DFT results

Crystal & Symmetry & Functional & Result \\
\hline
Ir3Li & Imm2 & DFT-PBEsol & smallest principal value of the phonon-limited resistivity tensor at room temperature 9.56 uOhm cm; electrical resistivity anisotropy ratio (max/min) 2.52; line resistivity at 8 nm linewidth and 300 K (square cross-section) 12.6 uOhm cm \\
NbPS & Immm & DFT-PBEsol & smallest principal value of the phonon-limited resistivity tensor at room temperature 127.19 uOhm cm; electrical resistivity anisotropy ratio (max/min) 2.60; line resistivity at 8 nm linewidth and 300 K (square cross-section) 141.6 uOhm cm \\
PdMgSr & P-62m & DFT-PBEsol & smallest principal value of the phonon-limited resistivity tensor at room temperature 11.87 uOhm cm; electrical resistivity anisotropy ratio (max/min) 1.13; ρph(77 K) from Ziman's resistivity formula 2.34 uOhm cm; phonon-limited temperature coefficient of resistivity α (300 K) 0.35 % per K; Drude scattering time τ at room temperature 25.9 fs; unscreened plasma energy ħω_p calculated with the PBEsol functional 3.84 eV \\
Pd2BaP2 & P4/mmm & DFT-PBEsol & smallest principal value of the phonon-limited resistivity tensor at room temperature 17.35 uOhm cm; electrical resistivity anisotropy ratio (max/min) 3.09; ρph(77 K) from Ziman's resistivity formula 3.69 uOhm cm; phonon-limited temperature coefficient of resistivity α (300 K) 0.37 % per K; Drude scattering time τ at room temperature 12.2 fs; unscreened plasma energy ħω_p calculated with the PBEsol functional 4.23 eV \\
zirconium disilicide & Cmcm & DFT-r2SCAN & smallest principal value of the phonon-limited resistivity tensor at room temperature 12.49 uOhm cm; electrical resistivity anisotropy ratio (max/min) 2.79; electrical resistivity due to phonon scattering at 77 K, calculated with Ziman's formula and the r2SCAN functional 1.39 uOhm cm; r2SCAN phonon-limited TCR at room temperature 0.411 % per K; Drude momentum relaxation time at room temperature calculated with r²SCAN 20.6 fs; ħω_p (r²SCAN) 3.74 eV \\
BeNbB & P6_3/mmc & DFT-PBEsol & smallest principal value of the phonon-limited resistivity tensor at room temperature 9.66 uOhm cm; electrical resistivity anisotropy ratio (max/min) 1.04; ρph(77 K) from Ziman's resistivity formula 0.66 uOhm cm; phonon-limited temperature coefficient of resistivity α (300 K) 0.48 % per K; Drude scattering time τ at room temperature 55.8 fs; unscreened plasma energy ħω_p calculated with the PBEsol functional 3.00 eV \\
LiPd2Cu & P4/mmm & DFT-r2SCAN & smallest principal value of the phonon-limited resistivity tensor at room temperature 3.53 uOhm cm; electrical resistivity anisotropy ratio (max/min) 1.14; electrical resistivity due to phonon scattering at 77 K, calculated with Ziman's formula and the r2SCAN functional 0.68 uOhm cm; r2SCAN phonon-limited TCR at room temperature 0.36 % per K; Drude momentum relaxation time at room temperature calculated with r²SCAN 42.3 fs; ħω_p (r²SCAN) 5.49 eV \\
CaNi2Si & P63/mmc & DFT-r2SCAN & smallest principal value of the phonon-limited resistivity tensor at room temperature 8.48 uOhm cm; electrical resistivity anisotropy ratio (max/min) 5.92; electrical resistivity due to phonon scattering at 77 K, calculated with Ziman's formula and the r2SCAN functional 1.57 uOhm cm; r2SCAN phonon-limited TCR at room temperature 0.37 % per K; Drude momentum relaxation time at room temperature calculated with r²SCAN 13.3 fs; ħω_p (r²SCAN) 5.60 eV \\
NbTaTl2Se4 & P-6m2 & DFT-PBEsol & smallest principal value of the phonon-limited resistivity tensor at room temperature 129.46 uOhm cm; electrical resistivity anisotropy ratio (max/min) 1.69; line resistivity at 8 nm linewidth and 300 K (square cross-section) 197.3 uOhm cm \\
KSr2Cu2Br2 & P-6m2 & DFT-PBEsol & smallest principal value of the phonon-limited resistivity tensor at room temperature 15.55 uOhm cm; electrical resistivity anisotropy ratio (max/min) 79.72; line resistivity at 8 nm linewidth and 300 K (square cross-section) 30.2 uOhm cm \\
MgPd5Se & P4/mmm & DFT-PBEsol & smallest principal value of the phonon-limited resistivity tensor at room temperature 17.06 uOhm cm; electrical resistivity anisotropy ratio (max/min) 1.73; ρph(77 K) from Ziman's resistivity formula 4.29 uOhm cm; phonon-limited temperature coefficient of resistivity α (300 K) 0.353 % per K; Drude scattering time τ at room temperature 21.4 fs; unscreened plasma energy ħω_p calculated with the PBEsol functional 3.11 eV \\
Pt3PdLi4H4 & P4/mmm & DFT-PBEsol & smallest principal value of the phonon-limited resistivity tensor at room temperature 2.13 uOhm cm; electrical resistivity anisotropy ratio (max/min) 2.18; ρph(77 K) from Ziman's resistivity formula 0.45 uOhm cm; phonon-limited temperature coefficient of resistivity α (300 K) 0.509 % per K; Drude scattering time τ at room temperature 23.9 fs; unscreened plasma energy ħω_p calculated with the PBEsol functional 7.83 eV \\